Computed values

r²SCAN+rVV10 run on a free-standing (-111) film of 5 cation layers cut from monoclinic (P21/c) Hf0.5Zr0.5O2, Hf and Zr in alternate planes, at -1.5% biaxial strain, bare (remark: not checked against measurements) finished: average Bader charge per cation in cation layer 1 from the higher-E_vac surface = 2.63 e, average Bader charge per cation in cation layer 2 from the higher-E_vac surface = 2.66 e, average Bader charge per cation in cation layer 3 from the higher-E_vac surface = 2.66 e, average Bader charge per cation in cation layer 4 from the higher-E_vac surface = 2.66 e, average Bader charge per cation in cation layer 5 from the higher-E_vac surface = 2.62 e
transition-state theory on rev-vdW-DF2//r²SCAN+rVV10 run on amorphous HfO2 with 6.7 OH per nm², trichloro(cyclopentadienyl)hafnium adsorbed on a full inhibitor layer of bis(dimethylamino)dimethylsilane (bound by SiMe2(NMe2)2 + H* → SiC4H12N* + C2H7N; 1.7 per nm²), 1.19 nm² cell, gas at 10 Pa (remark: not checked against measurements; one patch of a glass that a learned potential made; with estimated vibrations) finished: log10(equilibrium coverage) of the molecularly adsorbed species at 250 °C, as a fraction of sites and with reactions neglected = -10.0
PBEsol ΔSCF on r²SCAN+rVV10 geometries run on hydroxylated α-Al2O3(0001), with 15.3 bridging OH per nm², C atom (bonded to 3 H and C; one of 3 alike) of intact adsorbed InEt3, coverage 0.73 per nm² (remark: its lab check passed, but had no case like this) finished: C 1s BE (vs. E_vac of the adsorbate-free surface, one-point calibration to experiment) = 288.92 eV
PBEsol ΔSCF on HSE06+D3(BJ) geometries run on amorphous Al2O3 on the (001) surface of SnO, Sn atom (bonded to 4 O at 2.07 to 2.15 Å and 1 Al at 2.66 Å; 2.0 Å into the SnO from the interface) in a stack (remark: atoms' shifts narrowly missed their lab check; one small model of the interface) finished: Sn 3d chemical shift from the average binding energy in the bulk-like region of the SnO = 0.58 eV, initial-state Sn 3d binding-energy shift with respect to the average line position in the SnO interior = 0.45 eV, total minus initial-state Sn 3d core-level shift (both relative to the mean line inside the SnO) = 0.13 eV
RPBE//r²SCAN+rVV10 run on bare Ru(0001), reaction ethanedithiol → C2H5S2* + H* (by C-H scission; ethanedithiol = 1,2-ethanedithiol), 1.01 nm² cell (remark: not checked against measurements) finished: reaction energy with the products still adsorbed and the surface annealed, referenced to the separated reactants = -1.32 eV
r2SCAN run on alpha-Si3N4 in P31c, hafnium incorporated on the silicon sublattice, substitutional on Wyckoff letter c (multiplicity 6), nitrogen coordination number 4, mean neighbour distance 1.74 Å (remark: this charge state isn't settled) finished: distance between Hf and its nearest neighbor N in the +1 charge state = 1.97 Å, displacement of Hf from the lattice site in charge state +1 = 0.14 Å
ωB97M-V//ωB97X-D3(BJ) run on gaseous W(SiCl3)Cl4 finished: multiplicity of the electronic ground state = 2
r2SCAN run on CuAl2 in I4/mcm, unsupported 3.96-nm-thick nanosheet with (110) faces, made, atomic layers: 37, termination: Al on both faces, as-cut spacing to next Al layer: 1.35 Å (remark: not checked against measurements) finished: energy ΔE above the bulk crystal at T = 0 K with Al metal as the reservoir for atoms in excess of stoichiometry = 0.051 eV per atom, nominal-area surface energy γ (0 K, excess atoms at the chemical potential of bulk Al metal) = 1.12 J/m2
ωB97X-D3(BJ) run on gaseous SiMe2I2⁺, doublet, rearranged, cation of: diiododimethylsilane finished: zero-point energy = 2.082 eV
r²SCAN+rVV10 run on Be/O co-substituted wurtzite AlN (8.33% of cation sites Be, 8.33% of anion sites O), no applied stress, one SQS realization with cell contents Al44Be4N44O4, uniformly poled (one domain) finished: clamped-ion piezoelectric stress constant e33 = -0.42 C m⁻², internal-strain part of the piezoelectric stress constant e33 = 2.02 C m⁻², clamped-ion elastic stiffness C33 = 473 GPa
PBE0-D3(BJ)/SMD//B3LYP-D4 with 12 explicit outer waters run on aqueous half-reaction [Fe(H2O)6]³⁺ + e⁻ ⇌ [Fe(H2O)6]²⁺ (remark: the method's mean absolute error on like measurements is 0.19 V) finished: standard potential E° vs. SHE = 0.91 V
LDA run on w-GaN:B with B at 2.08% of cation sites, zero stress, single Ga47BN48 SQS, homogeneous polarization switching via the nonpolar h-BN-like phase (remark: not checked against measurements) finished: ferroelectric switching barrier = 480.4 meV per formula unit, energy of the switched state referenced to the as-built state, dopants staying on the same sites = 0.0 meV per formula unit
r²SCAN-D4//ωB97X-D3(BJ) run on the gas-phase dissociative electron attachment e⁻ + SbO → Sb + O⁻ (remark: not checked against measurements) finished: thermodynamic energy threshold E_thr at 0 K = 2.76 eV
r²SCAN+rVV10 run on pseudomorphic Re on Fe(100) (remark: this method missed its lab check on wetting) finished: layer 1 addition energy per atom, relative to the equilibrium bulk metal (negative: wets) = 0.88 eV, ΔEf (ML 2) per atom vs. unstrained bulk metal = 0.08 eV, ΔEf (ML 3) per atom vs. unstrained bulk metal = 0.21 eV, first-monolayer wetting energy per unit area relative to the bulk metal (negative = wetting) = 1.72 J/m2, binding energy per atom of the first monolayer relative to free atoms (positive = bound) = 7.08 eV, energy per atom to bury the first monolayer beneath the top substrate layer = -0.44 eV
r2SCAN run on CoSi2 in Fm-3m, vacancy-mediated ruthenium diffusion, substitutional on the Co site, paired with V_Co (remark: this method missed its lab check; an upper bound) finished: activation energy of diffusion at a fixed vacancy concentration = 2.14 eV
r2SCAN run on cubic SrTiO3, nickel incorporated on the titanium sublattice finished: Bader charge of the Ni atom in charge state 0 = 1.57 e, Bader charge of the Ni atom in charge state -2 = 1.33 e
ωB97M-V//ωB97X-D3(BJ) run on gas-phase negative ion formation via e⁻ + SiOF(OH) → SiF(OH)⁻ + O (remark: not checked against measurements) finished: thermodynamic energy threshold E_thr at 0 K = 5.50 eV
ωB97M-V/SMD//B3LYP-D4 run on OH⁻-induced splitting of the Si–N bond of the water-solvated silicon nitride cluster Si(NHSiH3)(OH)2-NHSiH3, microsolvated by 3 extra waters, 1 mol/L etchant, associative route (remark: this method missed its lab check) finished: Eel(reactant complex) − Eel(separated reactants) = -81.1 kJ mol⁻¹, electronic energy ΔE of the first TS (formation of the silicon-oxygen bond) with the isolated reactants as zero = -31.1 kJ mol⁻¹, electronic energy of INT1 (adduct) relative to the isolated reactants = -76.9 kJ mol⁻¹, electronic energy of the hydrogen-transfer transition state (TS2) referenced to the infinitely separated reactants = -32.9 kJ mol⁻¹, relative electronic energy of the second intermediate (adduct, separated reactants set to zero) = -48.2 kJ mol⁻¹, Eel(TS3, Si–N breaking and H transfer) − Eel(separated reactants) = -44.2 kJ mol⁻¹
ωB97M(2)//PBE0-D3(BJ) run on the gas-phase reaction AlH3(NMe3) + HF → AlH2F(NMe3) + H2 (remark: not checked against measurements; the reactants first form a complex; the barrier from the reactants' complex may be much higher) finished: one-step activation enthalpy at 298 K relative to the separated reactants = 0.2 kJ mol⁻¹
r²SCAN-D4//ωB97X-D3(BJ) run on gaseous GaCl(NMe3), name: chloro(trimethylamine)gallium (remark: not checked against measurements; more diffuse functions might bind the anion more; the ion is at best metastable; a dipole-bound anion wouldn't show in this basis) finished: adiabatic electron affinity (AEA) = 0.05 eV
scalar-relativistic Hartree-Fock run on two-atom system of uncharged B and Ne in free space, lowest-lying state found, unrestricted orbitals (remark: unlike r2SCAN's) finished: N↑ − N↓ at 0.07 Å separation = 3, N↑ − N↓ at 0.1 Å separation = 3, N↑ − N↓ at 0.125 Å separation = 3
rev-vdW-DF2 run on reaction HF* → F* + H* on Si-terminated tetragonal MoSi2(112) precovered with 14.5 F per nm², in-plane cell area 1.24 nm² (remark: the layer has a lower arrangement that the search missed; the surface itself rearranges; the layer rearranges into a higher form than its reference, and a lower one may exist; may include a further rebuilding of the surface) finished: breaking F-H bond distance at the TS = 1.13 Å, magnitude of the TS imaginary frequency with the slab atoms held fixed = 770 1/cm, transition-state net Bader charge of the adsorbate = -0.34 e, ZPE correction to Ea,fwd = -0.12 eV
PBE0-D3(BJ) run on gaseous Se(OtBu)2 finished: distance from the central Se to the ligand O atom = 1.778 Å, q(Se) of the central atom, IAO = 0.65 e, Bader charge of the central Se atom = 0.96 e
ωB97M-V//ωB97X-D3(BJ) run on the gas-phase ion-pair formation e⁻ + GeCl3(OEt) → GeCl2(OEt)⁺ + Cl⁻ + e⁻ (remark: not checked against measurements) finished: thermodynamic energy threshold E_thr at 0 K = 8.20 eV
r²SCAN ΔSCF on r²SCAN+rVV10 geometries run on hydroxylated (001) surface of anatase TiO2 with 4.7 terminal OH groups per nm², Cl atom (in Cl3Ti; bonded to Ti; one of 2 alike) of the adsorbed product of the step O-H* + TiCl4 → O-TiCl3* + HCl, at a coverage of 0.78/nm² (remark: its lab check passed, but had no case like this; the real surface's full reconstruction is left out; the product may have lower forms) finished: Cl 2p3/2 BE (vs. E_vac of the adsorbate-free surface, one-point calibration to experiment) = 203.96 eV
r²SCAN+rVV10 run on polar orthorhombic (Pca21) HfO2 with Mg on 3.12% of the cation sites and compensating vacancies on 1.56% of the O sites, clamped to the polar phase's (001) plane at -1% biaxial strain, in its own lowest orientation, one quasi-random Hf31MgO63 cell (remark: not checked against measurements) finished: energy difference from the polar Pca2_1 film, E − E_film(Pca2_1) = 0.0 meV per formula unit
ωB97X-D3(BJ) run on insertion reaction MoO2Cl2 + SiH2 → MoO2(SiH2Cl)Cl in the gas phase (remark: a species has a lower, rearranged form) finished: reaction entropy ΔSr (298 K, 1 bar) = -139.3 J/(mol K), change in zero-point energy on reaction = 15.2 kJ mol⁻¹
LAK on r²SCAN geometries run on amorphous mixed oxide of indium, gallium and zinc in the atomic proportions 3:1:2, O atom (bonded to 2 In and 2 Zn at 2.05 to 2.16 Å), sample 7, generated by quenching, no defect introduced (remark: such values missed their lab check; a learned potential made the glass) finished: C_Q(¹⁷O) = -2.85 MHz
r²SCAN+rVV10 run on ZrO2 (Pca2₁) doped with Ce at 6.25% of the cation sublattice, uniform cation-plane-crossing switching path through Pbcm (oxygen crosses), (111) film, ε_biax = -1%, one quasirandom Zr30Ce2O64 cell finished: transition-state volume per cation = 33.39 Å3, calculated Eg (at the transition state) = 2.46 eV
scalar-relativistic r²SCAN run on two-atom system of uncharged Kr and Tl in free space, lowest-lying state found, taken as positive with the positive pole at Tl finished: μ(R = 0.8 Å) = -4.35 D, μ(R = 0.9 Å) = -3.79 D, μ(R = 1 Å) = -3.66 D, μ(R = 1.1 Å) = -3.75 D, μ(R = 1.2 Å) = -3.96 D, μ(R = 1.3 Å) = -4.23 D
HSE06 run on w-Al0.75Sc0.25N:In with In at 12.5% of cation sites, no applied stress, one SQS realization with cell contents Al30Sc12In6N48, uniformly poled (one domain) (remark: the same calculation in r2SCAN+rVV10 missed its lab check) finished: d33 = 13.4 pm/V, d31 = -5.2 pm/V, d15 = -3.1 pm/V, thin-film piezoelectric coefficient d33,f along c, substrate-clamped = 8.17 pm/V
r²SCAN+rVV10 on rescaled r²SCAN geometries run on NiSi in Pnma, interstitial nitrogen, P_N2 = 1 bar, solid solution only, compounds not considered (remark: not checked against measurements) finished: log10 of the nitrogen solubility (atoms per host atom) at 100 °C = -28.9, log10 of the nitrogen solubility (atoms per host atom) at 400 °C = -18.2, log10 of the nitrogen solubility (atoms per host atom) at 800 °C = -13.2